{"formula": "Li2HfZr3N6", "sg": "Cm", "xc": "RPA@r2SCAN", "formation enthalpy [eV per atom]": -1.56}
{"formula": "CrFePd3Pt3", "sg": "Amm2", "xc": "DFT-r2SCAN", "formation enthalpy [eV per atom]": -0.24}
{"formula": "orthorhombic PbO2", "sg": "Pnma", "xc": "BEEF-vdW", "remark": "doubtful: it includes the strain energy of another functional's geometry", "formation enthalpy [eV per atom]": -0.79, "measured": "PbO2 (plattnerite, P42/mnm): formation enthalpy = -277.4 kJ/mol (298.15 K)"}
{"formula": "hexagonal MnIr3", "sg": "P63/mmc", "xc": "SevenNet-0 (machine-learned potential)", "remark": "not the ground state", "formation enthalpy [eV per atom]": -0.15}
{"formula": "tetragonal Co5Cu2Al7", "sg": "P4/mmm", "xc": "DFT-HSE06", "formation enthalpy [eV per atom]": -0.38}
{"formula": "ScSbSe3", "sg": "P21/m", "xc": "vdW-DF-cx", "remark": "doubtful: it includes the strain energy of another functional's geometry", "formation enthalpy [eV per atom]": -0.98}
{"formula": "Ca2AuBi", "sg": "Fm-3m", "xc": "vdW-DF2", "remark": "doubtful: it includes the strain energy of another functional's geometry", "formation enthalpy [eV per atom]": -0.95}
{"formula": "monoclinic ordered Ti4Al1.5Ga1.5", "sg": "C2/m", "xc": "SevenNet-0 (machine-learned potential)", "formation enthalpy [eV per atom]": -0.37}
{"formula": "orthorhombic SrPb2F6", "sg": "Immm", "xc": "PET-MAD-S 1.6 (machine-learned potential)", "formation enthalpy [eV per atom]": -3.16}
{"formula": "tetragonal Sr4Mg3", "sg": "I4/mmm", "xc": "vdW-DF3-opt2", "remark": "doubtful: it includes the strain energy of another functional's geometry", "formation enthalpy [eV per atom]": -0.03}
{"formula": "monoclinic ordered Pb3Sn2S3Te1.5Se0.5", "sg": "Cm", "xc": "DFT-PBEsol", "formation enthalpy [eV per atom]": -0.44}
{"formula": "tetragonal Ti6CBi2", "sg": "I4/mmm", "xc": "SOGGA", "remark": "doubtful: it includes the strain energy of another functional's geometry", "formation enthalpy [eV per atom]": -0.37}
{"formula": "monoclinic Ta4WSe10", "sg": "Cm", "xc": "r2SCAN+SOC", "remark": "doubtful: it includes the strain energy of another functional's geometry", "formation enthalpy [eV per atom]": -0.86}
{"formula": "triclinic ordered WSnTe1.5S2.5", "sg": "P1", "xc": "rVV10", "formation enthalpy [eV per atom]": -0.23}
{"formula": "tetragonal Ti2IrRh5", "sg": "I4/mmm", "xc": "RPA@r2SCAN", "formation enthalpy [eV per atom]": -0.66}
{"formula": "hexagonal Y3RhAl3Sn2", "sg": "P-62m", "xc": "DFT-HSE06", "remark": "doubtful: it includes the strain energy of another functional's geometry", "formation enthalpy [eV per atom]": -0.91}